clean tungsten (110) surface, reaction Ru(tmm)(CO)3 → C7H5O3Ru* + H* (by C-H scission; Ru(tmm)(CO)3 = tricarbonyl(trimethylenemethane)ruthenium) at a full inhibitor layer of butylphosphonic acid (bound by BuPO3H2 → PC4H10O3* + ½ H2; 5.4 per nm²), 1.48 nm² cell / optB88-vdW//r²SCAN+rVV10 (remark: not checked against measurements; from a constrained structure, not a true saddle; the inhibitors move aside, over an unknown barrier) / transition-state energy (relative to the separated reactants): 4.75 eV / activation barrier (from the adsorbed state): 5.35 eV / shift of the transition-state energy by the inhibitor (inhibited less uninhibited surface, each at its best site): 9.34 eV
amorphous SiO₂ film surface with an areal OH density of 4.1/nm², reaction [CHO2]* + Hf(NMe2)4 → NMe2* + [CHO2]Hf(NMe2)3 (Hf(NMe2)4 = tetrakis(dimethylamido)hafnium) at a full inhibitor layer of HCOOH (bound by HCOOH + OH* → CHO2* + H2O; 4.1 per nm²), 1.45 nm² cell / rev-vdW-DF2//r²SCAN+rVV10 (remark: not checked against measurements; an unconfirmed saddle; one patch of a glass that a learned potential made; the slab has a lower form) / transition-state energy (relative to the separated reactants): 0.43 eV / activation barrier (from the adsorbed state): 1.11 eV
non-crystalline Si₃N₄ with 4.3 surface NH₂ and 4.3 surface NH per square nanometer, reaction [C2H2N3]* + MoCl5 → Cl* + [C2H2N3]MoCl4 at a full inhibitor layer of 1,2,4-triazole (bound by triazole + NH2* → C2H2N3* + NH3; 3.4 per nm²), less one molecule per cell,, 1.16 nm² cell / r²SCAN+rVV10 (remark: not checked against measurements; its edge-sharing tetrahedra may be unusually reactive; one patch of a glass that a learned potential made; the slab has a lower form) / transition-state energy (relative to the separated reactants): 0.40 eV / activation barrier (from the adsorbed state): 2.02 eV / reaction energy (from the separated reactants to the adsorbed products): -0.52 eV / reaction energy (from the separated reactants to the separated products): 0.23 eV
clean ruthenium (0001) surface, reaction Ru(EtCp)2 → C14H17Ru* + H* (by C-H scission; Ru(EtCp)2 = bis(ethylcyclopentadienyl)ruthenium) at a full inhibitor layer of butylamine (bound by BuNH2 → C4H10N* + ½ H2; 2.5 per nm²), 1.57 nm² cell / r²SCAN+rVV10 (remark: not checked against measurements; an unconfirmed saddle) / transition-state energy (relative to the separated reactants): 0.18 eV / activation barrier (from the adsorbed state): 1.09 eV / shift of the transition-state energy by the inhibitor (inhibited less uninhibited surface, each at its best site): 2.47 eV
amorphous Al2O3 with 7.2 OH per nm², reaction [C4H9O3P]H* + Mo(NtBu)2(NMe2)2 → [C4H9O3P]Mo(NtBu)2(NMe2)* + HNMe2 (Mo(NtBu)2(NMe2)2 = bis(tert-butylimido)bis(dimethylamido)molybdenum) at a full inhibitor layer of butylphosphonic acid (bound by BuPO3H2 + OH* → PC4H10O3* + H2O; 5.4 per nm²), 1.11 nm² cell / rev-vdW-DF2//r²SCAN+rVV10 (remark: not checked against measurements; one patch of a glass that a learned potential made; the reference layer relaxed to a lower form; the slab has a lower form) / transition-state energy (relative to the separated reactants): 0.47 eV